compound, symmetry, case, method, result
VIrRhCo, Pmmm, at 4 GPa, WC, density of states within about 0.2 eV of the Fermi energy 0.614 states/eV per atom; average Fermi velocity 4.133 10⁵ m/s
Ca2LaPt2PdCd3, Amm2, -, optPBE-vdW, density of states within about 0.2 eV of the Fermi energy 0.500 states/eV per atom